First-principles data

Crystal  Space group  Theory  Result
Ba6Ir2In  Immm  r2SCAN meta-GGA  net spin moment 0.08 μB per atom
LuScIn  P63/mmc  r2SCAN meta-GGA  Im ε_inter at ħω = 0.5 eV 19; Im ε_inter at ħω = 0.75 eV 18; Im ε_inter at ħω = 1 eV 26; Im ε_inter at ħω = 1.25 eV 35; Im ε_inter at ħω = 1.5 eV 29; Im ε_inter at ħω = 2 eV 16
Y₂Ru₂Sn  Immm  r2SCAN meta-GGA  ħω_p 3.35 eV; rms band velocity at the Fermi level 3.72 ×10⁵ m/s; ρλ 17.7 ×10⁻¹⁶ Ω m²; ω_p,min 3.28 eV; maximum Drude plasma frequency 3.46 eV; ρλ product along the best axis 16.5 ×10⁻¹⁶ Ω m²
Mg₂Rh₃In  Cmmm  r2SCAN meta-GGA  EFG V_zz (Mg) -0.13 ×10²¹ V/m²; Mg quadrupolar asymmetry parameter η_Q 0.61; magnitude of the Mg quadrupole coupling constant 0.605 MHz; maximum magnesium nuclear quadrupole resonance (NQR) frequency 0.171 MHz; EFG V_zz (In) 3.16 ×10²¹ V/m²; In quadrupolar asymmetry parameter η_Q 0.79
Li₁₀Zn₃Ge₄O₁₆  P1  r²SCAN + SOC  valence-band spin splitting Δ_v 0.00 meV; spin-splitting energy ΔE (CB) 0.00 meV
Ba₄Ag₂In  R3̄m  r2SCAN meta-GGA  site-projected magnetic moment of In 0.06 μ_B
Rb₃Nb₂Br₉  P6₃/mmc  r²SCAN+rVV10  enthalpy of formation -1.50 eV atom⁻¹
Ba₂Pd₆SbP  R3̄m  r2SCAN meta-GGA  elastic constant C11 129 GPa; elastic constant C12 65.4 GPa; elastic constant C13 75.7 GPa; elastic constant C33 111 GPa; elastic constant C44 29.6 GPa; elastic constant C14 -11.3 GPa
MoPd₃Pt₁₂  P4/mmm  r2SCAN meta-GGA  Mo 4d orbital occupancy per atom 5.1; Mo 4d-band center vs. E_F (occupied states) -3.62 eV; Pd 4d orbital occupancy per atom 9.2; Pd 4d-band center vs. E_F (occupied states) -2.77 eV; Pt 5d orbital occupancy per atom 8.9; Pt 5d-band center vs. E_F (occupied states) -3.49 eV
ScMoGa  Imma  r2SCAN meta-GGA  Im ε_inter at ħω = 3 eV 13; Im ε_inter at ħω = 5 eV 8.5
Yb₂CoIrO₆  C2/m  r²SCAN+U  net spin moment 0.00 μB per atom
Hf₆CoSn₂  P6̄2m  r2SCAN meta-GGA  g(E_F) 0.64 per eV per atom
SrRh3Ge2  Imma  r2SCAN meta-GGA  average volume per atom 17.5 Å^3/atom
Sc₆MgCo₂  Immm  r2SCAN meta-GGA  elastic constant C44 29.8 GPa; elastic constant C55 23.1 GPa; elastic constant C66 38.8 GPa
Cu₂MnAsO₆  P1  r²SCAN+U  d_NN(As–O) 1.79 Å; d_NN(Cu–O) 1.93 Å; d_NN(Mn–O) 2.00 Å
Ba₂Zn₂P₂O  C2/m  r2SCAN meta-GGA  Ba 5p orbital occupancy per atom 5.9; centre of gravity of the occupied Ba 5p states with respect to the top of the valence band -13.09 eV; Zn 3d orbital occupancy per atom 10; centre of gravity of the occupied Zn 3d states with respect to the top of the valence band -6.80 eV; P 3p orbital occupancy per atom 4.8; centre of gravity of the occupied P 3p states with respect to the top of the valence band -1.89 eV